Calculated properties

| compound | case | theory | remark | thermochemical threshold at 0 K [eV] |
|---|---|---|---|---|
| gas-phase dissociative ionization e⁻ + Rh(thd)(CO) → Rh(thd)⁺ + CO + 2 e⁻ | thd: 2,2,6,6-tetramethyl-3,5-heptanedionato | ωB97M-V//ωB97X-D3(BJ) | not checked against measurements | 8.85 |
| the gas-phase dissociative ionization e⁻ + MoO2Cl2(NHMe2) → MoO2Cl(NHMe2)⁺ + Cl + 2 e⁻ | - | B2GP-PLYP-D3(BJ)//ωB97X-D3(BJ) | not checked against measurements | 10.47 |
| gas-phase DEA reaction SiCl(OH) + e⁻ → Si(OH)⁻ + Cl | - | PBE0-D3(BJ)//ωB97X-D3(BJ) | not checked against measurements | 4.08 |
| gas-phase DEA reaction CHF2I + e⁻ → CF2I⁻ + H | - | CCSD(T)//ωB97X-D3(BJ) | not checked against measurements | 1.69 |
| the gas-phase dissociative electron attachment e⁻ + SiMe2(SiMe3) → SiMe(SiMe3)⁻ + CH3 | - | B2GP-PLYP-D3(BJ)//ωB97X-D3(BJ) | not checked against measurements | 1.82 |
| electron-induced dipolar dissociation (DD) of an isolated CoO molecule into Co⁺ and O⁻ | - | ωB97M-V//ωB97X-D3(BJ) | not checked against measurements; unsure, as CCSD(T) disagrees | 9.84 |
| gas-phase ion-pair formation e⁻ + GeF4(PMe3) → GeF4⁻ + PMe3⁺ + e⁻ | - | B2GP-PLYP-D3(BJ)//ωB97X-D3(BJ) | not checked against measurements | 7.19 |
| dissociative electron attachment to gas-phase PH2(NCO) producing PH2⁻ and NCO | - | CCSD(T)//ωB97X-D3(BJ) | not checked against measurements | 2.32 |
| ionizing electron–RuF2(OH) collision producing RuF2 + OH⁺ + 2e in the gas phase | - | r2SCAN-D4//ωB97X-D3(BJ) | not checked against measurements | 15.67 |
| the gas-phase dissociative ionization e⁻ + CdCl → Cd + Cl⁺ + 2 e⁻ | - | B2GP-PLYP-D3(BJ)//ωB97X-D3(BJ) | not checked against measurements | 14.73 |
| the gas-phase dissociative electron attachment e⁻ + TeO2(OH)2 → TeO(OH)2⁻ + O | - | B2GP-PLYP-D3(BJ)//ωB97X-D3(BJ) | not checked against measurements | 0.89 |
| gas-phase dissociative ionization e⁻ + SiCl2(thf) → SiCl2 + THF⁺ + 2 e⁻ | thf: tetrahydrofuran | PBE0-D3(BJ)//ωB97X-D3(BJ) | not checked against measurements | 9.87 |
| the gas-phase dissociative ionization e⁻ + Mo(CF3)Cl5 → MoCl5 + CF3⁺ + 2 e⁻ | - | PBE0-D3(BJ)//ωB97X-D3(BJ) | not checked against measurements | 9.32 |
| the gas-phase dissociative electron attachment e⁻ + LaBr → La⁻ + Br | - | B2GP-PLYP-D3(BJ)//ωB97X-D3(BJ) | not checked against measurements; includes a large, rough spin-orbit shift; a ground state's spin is unsure; an atom's spin-orbit lowering may be too small | 4.31 |
| the gas-phase dissociative ionization e⁻ + WH2Cl4 → WH2Cl3⁺ + Cl + 2 e⁻ | - | CCSD(T)//ωB97X-D3(BJ) | not checked against measurements | 10.89 |
| electron-impact cracking of SnCl3(OCH2CF3) gas to SnCl3⁺ + OCH2CF3 + 2e⁻ | - | PBE0-D3(BJ)//ωB97X-D3(BJ) | not checked against measurements | 11.62 |
| gas-phase dissociative ionization e⁻ + Zn(NEt2) → Zn + NEt2⁺ (rearranged) + 2 e⁻ | - | PBE0-D3(BJ)//ωB97X-D3(BJ) | not checked against measurements | 5.59 |
| dissociative electron attachment to gas-phase Sb(OH)3 producing Sb(OH)2⁻ and OH | - | CCSD(T)//ωB97X-D3(BJ) | not checked against measurements | 2.83 |
| gas-phase ion-pair dissociation e⁻ + GeCl3(OH) → GeCl2(OH)⁺ + Cl⁻ + e⁻ | - | ωB97M-V//ωB97X-D3(BJ) | not checked against measurements | 8.52 |
| gas-phase electron-impact dissociative ionization VOCl + e⁻ → O⁺ + VCl + 2e⁻ | - | B2GP-PLYP-D3(BJ)//ωB97X-D3(BJ) | not checked against measurements | 20.34 |
| gas-phase dissociative ionization e⁻ + Se2 → Se⁺ + Se + 2 e⁻ | parent molecule: diselenium | ωB97M-V//ωB97X-D3(BJ) | not checked against measurements | 12.86 |
| the gas-phase dissociative ionization e⁻ + Si(nPr)(OMe)3 → Si(OMe)3⁺ + nPr + 2 e⁻ | - | PBE0-D3(BJ)//ωB97X-D3(BJ) | not checked against measurements | 9.99 |
| gas-phase dissociative ionization e⁻ + InMe(OSiMe3) → In(OSiMe3) + CH3⁺ + 2 e⁻ | - | PBE0-D3(BJ)//ωB97X-D3(BJ) | not checked against measurements | 10.57 |
| gas-phase dissociative electron attachment e⁻ + CuH(dmap) → CuH + dmap⁻ | dmap: 1-dimethylamino-2-propoxo | PBE0-D3(BJ)//ωB97X-D3(BJ) | not checked against measurements | 0.98 |